Computed values

## monoclinic Al2BNP2 (space group Cm)
HSE06 results
lattice parameter along the a axis: 11.18 Å
unit cell dimension b: 3.357 Å
c lattice constant: 4.860 Å
volumetric mass density: 2.819 g/cc
mean NN distance: 1.844 Å
average distance between each P atom and its closest neighbour: 2.035 Å

## In2Au4BiSb (space group Pmm2)
BEEF-vdW results
D(E) averaged from about 0.4 eV below to about 0.4 eV above EF: 0.418 states/eV per atom
mixing energy relative to InAu2Bi and InAu2Sb in the Pmma structure: -2.703 meV atom⁻¹

## tetragonal Fe2PtNi intermetallic (space group I4/mmm), (100) surface plane, 3.6 Å film
HSE06 results
theoretical electronic band gap: 0.00 eV

## monoclinic dilanthanum triselenide (La2Se3) (space group P21/m), neutral V_Se (6-fold site), 30-atom cell
HSE06 results
theoretical gap between the highest occupied and lowest unoccupied levels: 0.000 eV

## tetragonal ordered Mg0.5Zn0.5SiP2 (space group I-4), Au_Mg, 1 in 5
r²SCAN results
net spin magnetisation per cell: 0.926 μ_B
maximum site-projected spin moment: 0.148 μ_B

## monoclinic thallium mercury selenide (Tl2HgSe2) (space group P21/c), neutral Hg_i, 30-atom cell, from the pure elements
GAM results
remark: doubtful: it includes the strain energy of another functional's geometry
E_form: 1.87 eV

## tetragonal vanadium sulfide (V5S4) (space group I4/m)
r2SCAN+SOC results
D(E) averaged from about 0.4 eV below to about 0.4 eV above EF: 0.594 states/eV per atom

## Sc2Se3 (space group P21/m), (100) surface, 13.0 Å film
r²SCAN results
ionization potential (IP): 6.74 eV

## orthorhombic Ag5Cu4 intermetallic (space group Fmm2), (010) surface plane, 11.8 Å film
HSE06 results
D(E) averaged from about 0.2 eV below to about 0.2 eV above EF: 0.261 states/eV per atom

## rhombohedral BaSrMgPd intermetallic (space group R3m), (11-20) surface plane, 9.1 Å film
HSE06 results
D(E) averaged from about 0.2 eV below to about 0.2 eV above EF: 0.554 states/eV per atom

## monoclinic hafnium zirconium titanium telluride (HfZrTiTe6) (space group Cm), two-dimensional (2D) nanosheet, 1 layer
rev-vdW-DF2 results
theoretical electronic band gap: 0.00 eV

## tetragonal PdAu6Cu intermetallic (space group P4/mmm), neutral Cu_Pd, 32-atom cell
LDA results
D(E) averaged from about 0.4 eV below to about 0.4 eV above EF: 0.298 states/eV per atom

## tetragonal barium magnesium platinum germanide (BaMgPtGe2) (space group I-4m2)
r²SCAN results
D(E) averaged from about 0.2 eV below to about 0.2 eV above EF: 0.379 states/eV per atom

## monoclinic hafnium tin selenide (Hf3SnSe8) (space group P2/m), two-dimensional (2D) nanosheet, 1 layer
HSE06+D3 results
energy of cleavage: 0.23 J/m²

## cubic zinc copper oxide (Zn3CuO4) (space group Pm-3m)
PBEsol results
bulk modulus B: 192 GPa

## rhombohedral Ti4CuAl3 intermetallic (space group R3m), (11-20) surface plane, 5.7 Å film
PBEsol results
remark: doubtful: the cells may differ in a second way, such as a distortion that only some of them made, so their differences needn't come from the stated change
workfunction: 3.71 eV

## monoclinic Y4SnPTe2 (space group P2/m), neutral P_Te (site 2 of 2), 32-atom cell, from the pure elements
PET-OMat-S (machine-learned potential) results
E_form: -0.28 eV

## Hf4FeZn3 (space group P4/mmm), neutral Fe vacancy, 32-atom cell, from the pure elements
MACE-MPA-0 (machine-learned potential) results
E_form: 1.56 eV

## orthorhombic Bi2S2Se (space group Immm), (010) surface plane, 8.3 Å film
PBEsol results
theoretical minimum direct band gap: 0.651 eV

## trigonal vanadium tin oxide (V2SnO6) (space group P-31m), neutral Sn_i, 27-atom cell, from the pure elements
AM05 results
remark: doubtful: it includes the strain energy of another functional's geometry
E_form: 6.69 eV

## trigonal Sc3Ir2Co intermetallic (space group P-3m1), (10-10) surface plane, 11.6 Å film
HISS results
remark: doubtful
workfunction: 3.30 eV

## tetragonal Sc4Zr5 intermetallic (space group I4/mmm)
r²SCAN results
volume: 23.8 Å3/atom

## monoclinic ordered HfZr0.5Ti0.5O (space group C2/m)
vdW-DF-cx results
remark: doubtful: it includes the strain energy of another functional's geometry
enthalpy of formation: -1.89 eV per atom

## wolframite-type indium orthovanadate (space group P2/c), Te_V, 1 in 4
PBE0 results
remark: doubtful
theoretical widest gap in the density of states around EF: 2.883 eV

## monoclinic beryllium cadmium mercury telluride (BeCdHgTe3) (space group Cm), neutral V_Be, 36-atom cell, from the pure elements
AM05 results
remark: doubtful: it includes the strain energy of another functional's geometry
E_form: 1.55 eV

## monoclinic ordered MnP0.25Sb0.625As0.125 (space group Cm)
r²SCAN results
remark: doubtful: it relaxed to a cell whose proportions differ from the given one's by over 8%
magnetic moment per atom: 1.84 μ_B/atom

## tetragonal Mn3Co5Ni2 intermetallic (space group P4/mmm), (110) surface plane, 3.4 Å film
r²SCAN results
remark: not the ground state
D(E) averaged from about 0.2 eV below to about 0.2 eV above EF: 0.610 states/eV per atom
DOS spin polarization near EF: -63.75 %
maximum site-projected spin moment: 3.964 μ_B

## TiMo3Se3Te5 (space group P1)
r²SCAN results
D(E) averaged from about 0.4 eV below to about 0.4 eV above EF: 0.424 states/eV per atom

## tetragonal Pd4Ag5 intermetallic (space group I4/mmm), (001) surface plane, 6.0 Å film
SOGGA results
remark: doubtful: it includes the strain energy of another functional's geometry
surface energy: 1.60 J/m²

## tetragonal indium lead fluoride (In2PbF4) (space group I4/mmm), two-dimensional (2D) nanosheet, 3 layers
r2SCAN+rVV10 results
EA: 3.61 eV

## rhombohedral Y4CuZn2Ga intermetallic (space group R-3m), Mg_Zn, 1 in 8
PBEsol results
D(E) averaged from about 0.4 eV below to about 0.4 eV above EF: 0.860 states/eV per atom

## tetragonal lithium yttrium sulfide (LiYS2) (space group I41/amd), (110) surface plane, 9.5 Å film
r²SCAN results
EA: 2.88 eV